First-principles data

r2SCAN+rVV10 predicts that a surface W atom (bonded to 10 W, and to O of the adsorbate; 0.1 Å above the adsorbate-free surface's top heavy atom; one of 3 alike) beside intact adsorbed EtCOOH on bare W(110) (coverage 0.88 per nm²) has a minimum bond distance r_min(W–W) of 2.68 Å, a d_max(W–W) of 3.20 Å and a surface–adsorbate W–O bond length of 2.20 Å.
transition-state theory on optB88-vdW//r2SCAN+rVV10 predicts that the reaction InMe3 → C3H8In* + H* (by C-H scission, with the H going to the surface's N; InMe3 = trimethylindium) on bare TiN(100) (1.16 nm² cell, gas at 10 Pa) (remark: r2SCAN+rVV10 missed its lab check on sticking probabilities; the product can fall back, so it assumes a further step that takes 1 s; with estimated vibrations) has a common logarithm of the net per-site reaction rate in s⁻¹ at 150 °C, competition from other reactions ignored of -15.1, a common logarithm of the net per-site reaction rate in s⁻¹ at 250 °C, competition from other reactions ignored of -14.7, a common logarithm of the net per-site reaction rate in s⁻¹ at 350 °C, competition from other reactions ignored of -14.6 and a common logarithm of the net per-site reaction rate in s⁻¹ at 450 °C, competition from other reactions ignored of -14.5.
PBEsol gives Mo_4 cluster on uncovered β-Mo₂N(001) (unreacted with the surface) (remark: the same calculation in r2SCAN+rVV10 missed its lab check) an energy of the heaped or upright form less the flat-lying form of 1.90 eV.
PBEsol gives wurtzite Al₀.₆₇Sc₀.₃₃N co-doped with Ti on 8.33% of cation sites and C on 8.33% of anion sites (fully relaxed Al₂₈Sc₁₆Ti₄C₄N₄₄ supercell, one special quasi-random structure) (remark: the same calculation in r2SCAN+rVV10 missed its lab check) a kt² of 29.7 %.
DD-r2SCAN predicts that a vacancy of S next to a vacancy of S in zinc-blende ZnS [F-43m] (in its lowest form at each charge) (remark: not checked against measurements) has a (2+/0) charge transition level above the VBM of 1.95 eV, a shift per unit pressure of the (+2/0) defect level measured from the valence band edge, ET − EV of -109 meV/GPa and a ∂(E_CBM − ε(+2/0))/∂P of 170 meV/GPa.
r2SCAN + Boltzmann transport gives β-WB [Cmcm] (remark: this method missed its lab check) a ρph along the a axis at 673 K of 41.3 uOhm cm, an electron-phonon resistivity at 673 K along [010] of 31.0 uOhm cm, a ρph along the c axis at 673 K of 28.0 uOhm cm and a direction-averaged phonon-limited resistivity at 673 K of 32.5 uOhm cm.
B2GP-PLYP-D3(BJ)//ωB97X-D3(BJ) gives the gas-phase dissociative ionization e⁻ + Sn(NEtMe) → Sn + NEtMe⁺ (rearranged) + 2 e⁻ (remark: not checked against measurements; an atom's spin-orbit lowering may be too small) a thermodynamic threshold (T = 0 K) of 7.75 eV.
scalar-relativistic CCSD(T) gives an isolated system of one neutral molybdenum atom and one neutral palladium atom (lowest-energy state found, with respect to the isolated atoms) (remark: not checked against measurements; less sure, as one determinant describes the pair poorly) a pair interaction energy at an interatomic distance of 1.8 Å of 2.727 eV, a pair interaction energy at an interatomic distance of 2 Å of -0.276 eV and a pair interaction energy at an interatomic distance of 2.2 Å of -1.072 eV.
r2SCAN gives a Ga atom (neighbours O at 1.84, 1.88, 1.93 and 1.95 Å; nearest metal In at 2.97 Å; 1.8 Å from the defect) at an O vacancy (charge +1; the missing O was bonded to 1 In, 2 Ga and 1 Zn; nearest metals Ga at 1.8 Å, Ga at 1.9 Å, In at 2.2 Å, Zn at 2.2 Å and In at 3.7 Å) in a-In–Ga–Zn–O with cation ratio In:Ga:Zn = 2:1:1 (remark: a learned potential made the glass; this form is never the stable one in HSE06) a s contribution to the local spin moment in the PAW sphere of 0.017 electrons, a p spin population ρp inside the atom's PAW sphere of 0.023 electrons and an on-site d spin population (PAW sphere) of 0.013 electrons.
HSE06 on r2SCAN+rVV10 geometries predicts that ZrO₂, antipolar o-phase (Pbca), Ta on 12.5% and compensating vacancies on 3.12% of cation sites (fully relaxed Zr₂₇Ta₄O₆₄ supercell, one special quasi-random structure) (remark: not checked against measurements) has a theoretical bandgap energy (counting any defect levels) of 5.00 eV.
ωB97M-V/SMD//B3LYP-D4 gives the silicon nitride wet-etch step in which H2O cleaves the Si-N bond of the model cluster Si(NHSiH₃)₃-NH₂ in aqueous solution (extra explicit H2O: 3, medium: pure water, mechanism: associative) (remark: this method missed its lab check) a relative electronic energy of the pre-reactive complex (separated reactants set to zero) of -34.5 kJ mol⁻¹, an electronic energy ΔE of the first TS (formation of the silicon-oxygen bond) with the isolated reactants as zero of 32.2 kJ mol⁻¹, an electronic energy of the intermediate adduct with respect to the isolated reactants of -64.4 kJ mol⁻¹, a ΔE(TS2, Si–N cleavage) relative to separated reactants of -57.4 kJ mol⁻¹ and an electronic energy of the post-reactive complex measured from the reactants at infinite separation of -79.9 kJ mol⁻¹.
PBEsol on r2SCAN geometries predicts that the mean line of the regular Mo atoms inside the electrode in a stack of amorphous SiO2 between Mo(110) electrodes with 1.8 more O per nm² (remark: one small model of the interface; the stack has a lower, rebuilt form) has a std. dev. over atoms of the initial-state Mo 3d BE shift of 0.02 eV.
r2SCAN+rVV10//rev-vdW-DF2 predicts that RuO adsorbed on Ru(0001) precovered with 5.9 I per nm² (1.02 nm² cell) (remark: the same calculation in rev-vdW-DF2 missed its lab check on clean surfaces) has an energy of formation from Ru(s), H₂O(g) and H₂(g) of 1.50 eV and an adsorption energy penalty vs. the clean surface (positive = weaker binding) of 0.20 eV.
r2SCAN-D4//PBE0-D3(BJ) predicts that the gas-phase reaction Ga(dmap)3 + H2O → Ga(OH)(dmap)2 + Hdmap (dmap: 1-dimethylamino-2-propoxo) (remark: not checked against measurements; the barrier from the reactants' complex may be much higher) has an enthalpy of activation, ΔH‡, at T = 298 K for a single step, with separated reactants as the zero of enthalpy of -1.0 kJ mol⁻¹.
rev-vdW-DF2 gives splitting of CH₂CNCH₂* into CH₂N* + CH₂C* on the mixed aluminum/rhodium-terminated RhAl(110) surface a C-N bond length in the transition state (breaking bond) of 2.12 Å, a rigid-slab imaginary frequency at the first-order saddle point, given as a positive number of 297 cm⁻¹, a net charge on the adsorbate at the saddle point (Bader partitioning) of -1.46 e and a zero-point vibrational energy correction to the forward reaction barrier of -0.09 eV.
HSE06 on r2SCAN+rVV10 geometries predicts that tetragonal (P42/nmc) Hf0.5Zr0.5O2 with Si on 18.8% of the cation sites (stress-free, one quasi-random Hf13Zr13Si6O64 cell) (remark: the same calculation in r2SCAN+rVV10 missed its lab check; the monoclinic phase is strongly distorted; the tetragonal cell is distorted, and is tetragonal only on average) has an energy difference from the monoclinic phase, E − E_monoclinic of -17.2 meV per formula unit.
transition-state theory on r2SCAN+rVV10 gives the ligand transfer O* + SOCl2 → O-SOCl* + Cl*, which hands Cl to a top Si atom (originally bonded to 4 O) on amorphous SiO₂ (1.4 free OH per nm²) (1.45 nm^2 surface supercell) (remark: not checked against measurements; one patch of a glass that a learned potential made; the barrier may be largely the molecule's release from another site; the site is in a strained three-membered ring; the surface is metastable, as it has a lower form) a log10 of the pseudo-first-order rate constant in s⁻¹ per free site, from the gas at 1 Torr and 150 °C of -10.5, a log10 of the pseudo-first-order rate constant in s⁻¹ per free site, from the gas at 1 Torr and 250 °C of -8.4, a log10 of the pseudo-first-order rate constant in s⁻¹ per free site, from the gas at 1 Torr and 350 °C of -7.0, a log10 of the rate coefficient in s⁻¹ for crossing the activation barrier from the adsorbed state, 150 °C of -5.7, a log10 of the rate coefficient in s⁻¹ for crossing the activation barrier from the adsorbed state, 250 °C of -2.0 and a log10 of the rate coefficient in s⁻¹ for crossing the activation barrier from the adsorbed state, 350 °C of 0.4.
r2SCAN on HSE06 geometries predicts that Zn on Si's site next to interstitial Cu in diamond cubic Si [Fd-3m] (charge +1, spin 1, about C3v symmetry, nucleus: Si with 4 Si at 2.35 Å, 3.83 Å from the atom with the most spin, mean of 3 alike) (remark: the ground state is unsure; probably depends on the cell's size; the isotropic part lacks core polarization) has an isotropic HFCC of ²⁹Si of -6.46 MHz and a ²⁹Si dipolar hyperfine coupling T (A∥ = a_iso + 2T) of -2.26 MHz.
r2SCAN+rVV10 gives the reaction ZnBr* + F* → Zn vacancy + ZnFBr(g) at a top Zn atom (originally bonded to 5 F) on (110) ZnF₂ surface (1.65 nm^2 surface supercell) (remark: not checked against measurements) an energy to desorb the etch product of 3.61 eV.
CCSD(T)//ωB97X-D3(BJ) gives the gas-phase dissociative ionization e⁻ + Ga(NEt2) → Ga⁺ + NEt2 + 2 e⁻ (remark: not checked against measurements) a thermodynamic threshold (T = 0 K) of 9.15 eV.
rev-vdW-DF2 predicts that SiCl₂F adspecies on the Si-terminated (011) surface of IrSi (cell axes b < a < c) (remark: this method missed its lab check; some starts fell apart, so it may be short-lived) has a formation energy referenced to gas-phase HF, SiH₄, HCl and H₂ of -4.34 eV.
transition-state theory on r2SCAN+rVV10 predicts that the reaction O-H* + SiMe3(NMe2) → O-SiMe3* + HNMe2 (SiMe3(NMe2) = (dimethylamino)trimethylsilane) on disordered RuO2 layer on Ru(0001), with 3.8 OH per nm² (a model of ruthenium's native oxide) (1.57 nm² cell, gas at 10 Pa) (remark: this method missed its lab check on sticking probabilities; a structure isn't fully relaxed; includes a change of the surface's moments; includes a rearrangement of the surface; its electronic state is in doubt; one patch of a glass that a learned potential made; other bonds change too; with estimated vibrations) has an Arrhenius activation energy of the reaction from the adsorbed state at 250 °C of 0.99 eV, a log10 of the frequency factor for reaction of the adsorbed molecule in s⁻¹ at 250 °C of 14.9 and a common logarithm of the forward reaction rate coefficient (per second, from the adsorbed state) at 250 °C of 5.4.
HSE06 on r2SCAN geometries gives a Ga atom (bonded to 5 O; 2.94 Å from the defect) at interstitial H (charge +1; as a hydroxyl; nearest metals In at 2.5 Å, Zn at 2.6 Å, Zn at 2.8 Å, Ga at 2.9 Å and Zn at 3.2 Å) in amorphous InGaZnO4 of low density (5.53 g/cm³) (remark: such values missed their lab check; a learned potential made the glass) a nuclear quadrupole coupling constant C_Q of ⁷¹Ga of -18.3 MHz.
ωB97X-D3(BJ) gives the transition state of the gas-phase reaction Hf(MeCp)2(CH3)2 + B(OH)(OSiH3)2 → Hf(OB(OSiH3)2)(MeCp)2(CH3) + CH4 (singlet path; second reactant: a molecular model of boron's hydroxyl; surface modeled: silica) an unsigned imaginary frequency νi of 543 cm⁻¹, a bond length d_Hf–H of the additional bond between the two reacting species of 2.19 Å, a Mayer bond index of the additional Hf–H bond joining the two reactants of 0.14 and an overall charge on the first reactant's atoms by Hirshfeld (stockholder) partitioning of 0.11 e.
DD-RSH-CAM predicts that a sodium dopant on a boron site in Al₇BN₈ [Cm] (ordered phase of the alloy) has a closest sodium–nitrogen distance, charge state -2 of 2.24 Å and a distance of the Na atom from the lattice site, charge -2 of 0.14 Å.
ωB97X-D3(BJ) gives gaseous CrO2Cl(NH2)⁻ (doublet, anion of: amidochlorodioxochromium) a Hirshfeld spin density on Cl of 0.04 and a Hirshfeld-integrated spin density on the amide (NH2) ligand of 0.02.
HSE06 predicts that As on Al's site in rhombohedral LaAlO3 [R-3c] (remark: a further charge may be stable) has a highest thermodynamically stable charge state of 2 e and a lowest stable charge state q of 0.00 e.
rev-vdW-DF2//r2SCAN+rVV10 gives the reaction MoOCl4 → MoOCl3* + Cl* at a full inhibitor layer of ethanol (bound by EtOH → C2H5O* + ½ H2; 5.9 per nm²), less one molecule per cell, on clean (110) surface of molybdenum (simulation cell cross-section 1.54 nm²) (remark: not checked against measurements; other bonds change too; the inhibitors move aside, over an unknown barrier; the reference layer relaxed to a lower form) an energy of the adsorbed products relative to the separated reactants of -4.24 eV.
r2SCAN-D4//ωB97X-D3(BJ) gives the unimolecular gas-phase decomposition of Be(OH)₂ to Be(OH) + OH (remark: not checked against measurements) a dissociation energy at 0 K of 5.65 eV.
B2GP-PLYP-D3(BJ)//ωB97X-D3(BJ) predicts that the gas-phase dissociative ionization e⁻ + ClO2F → ClOF⁺ + O + 2 e⁻ (remark: not checked against measurements) has a thermodynamic threshold (T = 0 K) of 13.76 eV.
r2SCAN-D4//PBE0-D3(BJ) gives the gas-phase reaction HI → H + I (remark: not checked against measurements) a reaction enthalpy at 298 K of 289.4 kJ mol⁻¹.
LAK on r2SCAN geometries predicts that an O atom (bonded to 1 In and 2 Zn; 3.65 Å from the defect) at an O vacancy holding one H (charge +1; as H on metal; the missing O was bonded to 1 In, 1 Ga and 2 Zn; nearest metals Ga at 1.7 Å, In at 2.2 Å, Zn at 2.9 Å, Zn at 3.0 Å and Zn at 3.0 Å) in a-In–Ga–Zn–O with cation ratio In:Ga:Zn = 3:1:2 (remark: such values missed their lab check; a learned potential made the glass; includes a lasting rearrangement of the glass) has an electric quadrupole coupling constant C_Q of the O-17 nucleus of 2.23 MHz.